Computed values

crystal  symmetry  case  theory  remark  result
hydroxylated α-Al2O3(0001) slab carrying 15.3 bridging OH groups per square nanometre  -  reaction O-H* + Ta(OEt)5 → O-Ta(OEt)4* + EtOH (first ligand exchange), 1.37 nm² cell  HSE06-D3(BJ)//r2SCAN+rVV10  not checked against measurements  adsorption energy prior to reaction (negative values indicate binding) -2.21 eV; E_rxn (non-interacting reactants to non-interacting products) -0.74 eV; E_rxn at the preferred site among those considered (non-interacting reactants to non-interacting products) -1.52 eV; ΔE (separated reactants → adsorbed products, before desorption) -2.22 eV; energy change on desorption of the product molecule (adsorbed → gas) 1.48 eV
gaseous SnF4(AsH3)  -  name: (arsine)tetrafluorotin  binary-encounter-Bethe (BEB) theory on G0W0 levels//ωB97X-D3(BJ)  not checked against measurements  electron-impact ionisation rate coefficient for Maxwellian electrons at kT = 2 eV 6.8e-17 m³/s; electron-impact ionisation rate coefficient for Maxwellian electrons at kT = 3 eV 9.3e-16 m³/s; electron-impact ionisation rate coefficient for Maxwellian electrons at kT = 5 eV 9.1e-15 m³/s; electron-impact ionisation rate coefficient for Maxwellian electrons at kT = 10 eV 6.3e-14 m³/s
amorphous multicomponent oxide with In, Ga and Zn cations in a mole ratio of 1:4:1  -  Ga atom (bonded to 4 O; 3.30 Å from the defect) at interstitial H (charge +1; as a hydroxyl; nearest metals Ga at 2.4 Å, Zn at 2.5 Å, Ga at 3.1 Å, Ga at 3.2 Å and Ga at 3.3 Å)  HSE06 on r2SCAN geometries  such values missed their lab check; a learned potential made the glass; includes a lasting rearrangement of the glass  ⁷¹Ga quadrupolar coupling constant C_Q 21.1 MHz
diffusion of the Al self-interstitial along the coincidence interface of RuAl(110) with N-terminated TiN(111)  -  matched at 13:21 surface cells, rotated by 11.3°, TiN strained by 1.7% and -1.2%  RPBE  the same calculation in r2SCAN missed its lab check; an idealized interface; the defect's lowest form includes an antisite, and might come apart  segregation energy relative to the same defect in bulk RuAl (negative = favourable) -2.67 eV
reactant complex of the gas-phase abstraction Cu(acac)2 + Cl → Cu(CH3C(O)CHC(CH2)O)(acac) + HCl  -  triplet; acac: acetylacetonate  ωB97X-D3(BJ)  -  excess of spin-up over spin-down electrons on the first reactant's atoms 1.59
amorphous La2Si2O7  -  one H2 molecule, at one cell's lowest site, centred 2.39 Å from the nearest atom of the undisturbed glass, closest contact H to O 2.21 Å, at rest  r2SCAN+rVV10  a learned potential made the glass  harmonic wavenumber ν̃ of the highest-frequency guest mode in a rigid glass matrix 4310 cm^-1; 2nd highest harmonic frequency of the guest (host atoms fixed) 590 cm^-1; harmonic vibrational frequency of the guest's 3rd highest mode with the glass atoms frozen 550 cm^-1; ω_harm of the guest (4th highest mode, fixed host) 420 cm^-1; ω_harm of the guest (5th highest mode, fixed host) 400 cm^-1; ω_harm of the guest (6th highest mode, fixed host) 260 cm^-1
amorphous gallium zinc oxide with an atomic Ga:Zn ratio of 2:1  -  Ga atom (neighbours O at 1.78, 1.87, 1.94 and 1.95 Å; nearest metal Ga at 2.84 Å; 3.63 Å from the defect) at an O vacancy (charge +2; the missing O was bonded to 3 Ga; nearest metals Ga at 2.3 Å, Ga at 2.4 Å, Ga at 2.7 Å, Zn at 2.9 Å and Ga at 3.1 Å)  LAK on r2SCAN geometries  such values missed their lab check; a learned potential made the glass; includes a lasting rearrangement of the glass  ⁷¹Ga quadrupolar coupling constant C_Q -29.2 MHz; asymmetry η_Q of the quadrupole coupling tensor 0.73
ferroelectric orthorhombic HfO2  -  Al-F pair (AlHf–FO), charge -1, spin 1/2, on the O site with 3 Hf at a mean 2.10 Å, about C1 symmetry, nucleus: Hf with 7 O at 2.05 to 2.23 Å, 3.42 Å from the atom with the most spin  PBEsol on HSE06 geometries  hardly checked against measurements for such a metal; this charge is never the stable one; the electron may be partly the host's own; the orbital term is left out, and may be large; the isotropic part lacks core polarization  isotropic hyperfine coupling constant of ¹⁷⁷Hf 32.8 MHz; ¹⁷⁷Hf dipolar HFC A_dip (A∥ = A_iso + 2A_dip) -1.09 MHz
individual V atom on the (0001) surface of Hf  -  -  r2SCAN+rVV10  this method missed its lab check on metal adatoms; the slab's magnetism may be an artefact  adatom adsorption energy E_ads (gas-phase atom as zero, negative if bound) -3.945 eV
orthorhombic IrSi  Pnma  Ta impurity, rich limits set by the pure elements or spontaneous vacancies, ignoring other compounds  PBEsol on r2SCAN geometries  not checked against measurements  Q_int (equilibrium, Ir-rich, from the most stable site) 3.90 eV; Q_int (equilibrium, Si-rich, from the most stable site) 4.58 eV
oxygen vacancy with incorporated sulfur near the interface between amorphous SiO2 and the amorphous InGaZnO4 beneath it  -  6.4 Å into the amorphous InGaZnO4 from interface 1  HISS  one site in one model; one charge is only metastable; the glass itself may hold the carrier; includes a wider rearrangement of the stack; the same calculation in HSE06 missed its lab check  Fermi level above the amorphous InGaZnO4 VBM at which charge states +2 and +1 have equal formation energy 3.60 eV
Ag-for-Zr substitution in amorphous ZrB2  -  mean over sites  DFT (r2SCAN)  not checked against measurements; a learned potential made the glass  E_sub with μ_Ag and μ_Zr set to the bulk elements 3.15 eV
glassy AlOF  -  ligand transfer F* + AlH(CH3)2 → H* + AlF(CH3)2, which hands H to a top Al atom (originally bonded to 4 F and 2 O), 1.39 nm² cell  HSE06-D3(BJ)//r2SCAN+rVV10  not checked against measurements; one site of one small amorphous model; the ligand ends on another atom; the starting site has a lower form  energy of the separated products relative to the separated reactants 0.05 eV; energy of the desorbed gaseous product relative to its adsorbed state 1.74 eV
cubic Mo3Al  Pm-3n  B bound to the Mo vacancy, B next to 11 Mo and 1 Al, one Al atom moved from its own site to a site of Mo, including the vacancy's formation, B taken from B2H6 with release of H2, removed Mo referred to the pure element  RPBE on rescaled r2SCAN geometries  not checked against measurements  heat of solution without zero-point correction 2.62 eV; heat of solution with the ZPE correction calculated in r2SCAN 2.24 eV
the aqueous equilibrium [Hf(OH)6]²⁻ + C6H5NO2 ⇌ [Hf(C6H4NO2)(OH)5]²⁻ + H2O  -  ligand, in any protonation state: picolinate  ωB97M-V/SMD//B3LYP-D4 with 12 explicit outer waters  not checked against measurements, and ωB97M-V/SMD's mean absolute error on binding constants is 2.5 log units; a structure keeps a stray imaginary mode  logarithmic equilibrium constant log K at 25 °C 5.6; Δ_rG° at 25 °C -32.2 kJ/mol
dissociation of adsorbed SiBr3Cl to adsorbed SiBr3 and Cl on Sc/Si-terminated ScSi(010) (unit cell with c < a < b)  -  -  rev-vdW-DF2  this method missed its lab check; the path may rise further; it probably has a faster way to split; only an estimate, as no saddle converged; further bonds break past the saddle  forward barrier E_a,fwd, referenced to the adsorbed reactant 0.00 eV; E_TS − E(gas-phase reactant) -3.23 eV
AlP (F-43m) with Ge on 6.25% of the P sites (1.5×10²¹ cm⁻³)  -  periodic array of neutral dopants, at the undoped r2SCAN lattice, no spin-orbit coupling  LAK on r2SCAN geometries  not checked against measurements; its carriers are neither clearly free nor bound  CBM energy of the doped crystal relative to the pristine CBM, after alignment at the host cores 0.073 eV; spectral weight retained by the conduction band edge 99 %; projection of the CBM state onto Ge 2.3 %
wurtzite GaN  -  Be-S pair (BeGa–SN), charge 0, atom: Be with 3 N at 1.75 to 1.76 Å and 1 S at 2.14 Å, part of the defect  r2SCAN ΔSCF  such values missed their lab check, which had only other elements  ΔE_B(Be 1s) relative to Be_Ga (q = -1) 0.43 eV
amorphous multicomponent oxide with In, Ga and Zn cations in a mole ratio of 3:1:2  -  In atom (neighbours O at 2.13, 2.14 and 2.32 Å; H at 2.38 Å; nearest metal Zn at 2.97 Å; 2.38 Å from the defect) with the most spin in its sphere at an O vacancy holding one H (charge 0; as H on metal; the missing O was bonded to 2 In and 1 Ga; nearest metals Ga at 1.8 Å, In at 2.4 Å, In at 2.5 Å, Ga at 3.1 Å and Zn at 3.2 Å)  LAK on r2SCAN geometries  a learned potential made the glass; it may ionize in a larger cell; this form is never the stable one in HSE06  s-orbital spin population in the atom's PAW sphere 0.229 electrons; l = 1 projected spin population in the atom's PAW augmentation sphere 0.072 electrons; n_d↑ − n_d↓ in the atom's PAW sphere -0.005 electrons
magnesium replacing one silicon atom 0.5 Å beneath the C54-phase TiSi2(131) surface terminated by silicon and titanium  -  axes a < b < c  r2SCAN+rVV10 on rescaled rev-vdW-DF2 geometries  the same calculation in rev-vdW-DF2 missed its lab check on pure metals  E_sub (Mg replacing Si, solid Mg and Si as references) 0.42 eV; segregation energy ΔE_seg referenced to a like site 4.6 Å beneath the surface (negative values favour this site) -1.17 eV
hexagonal AuSn  P6_3/mmc  NiAs-type structure, in shear on (0001) along [1-100], other stresses relaxed  DFT-PBEsol  -  Cauchy shear stress at 15.8% shear strain 3.31 GPa; Cauchy shear stress at 17.5% shear strain 3.10 GPa
interface-adjacent O vacancy for o-Hf0.5Zr0.5O2(100) on a-Al2O3  -  3.4 Å into the amorphous Al2O3 from interface 1, at a site bonded to 3 Al  hybrid DFT (HSE06)  one site in one model; a metastable level; this method missed its lab check  defect charge transition energy (+1/0) above the valence band edge of orthorhombic Hf0.5Zr0.5O2 3.92 eV; (+1/0) charge transition level relative to the o-Hf0.5Zr0.5O2 CBM, measured downward 1.64 eV; Fermi level above the amorphous Al2O3 VBM at which charge states +1 and 0 have equal formation energy 3.47 eV; (+1/0) charge transition level below the CBM of amorphous Al2O3 1.97 eV
unsupported 6-cation-layer (100) slab cleaved from ferroelectric o-Hf0.5Zr0.5O2 (Pca21)  -  polar axis c, Hf and Zr in alternate planes, with 1 NH3 taken up on each face per 26 Å² cell  PBEsol on r2SCAN+rVV10 geometries  not checked against measurements; the bare film is only metastable  E_ads per NH3 on the clean slab (negative if exothermic) -1.250 eV
the reaction HfCpCl3* → Hf(cyclo[CCHCHCHCH])Cl3* + H* on Si-terminated HfSi(210) (axes b < c < a)  -  -  harmonic transition-state theory on r2SCAN+rVV10//rev-vdW-DF2  the same calculation in rev-vdW-DF2 missed its lab check on barriers; the barrier may be too low, as DFT didn't follow the whole path  log10(k_1/s⁻¹), forward step, T = 200 °C 5.2; log10(k_1/s⁻¹), forward step, T = 300 °C 6.6; log10(k_1/s⁻¹), forward step, T = 400 °C 7.6; log10 of the reaction probability per incident gas molecule at 300 °C 0.0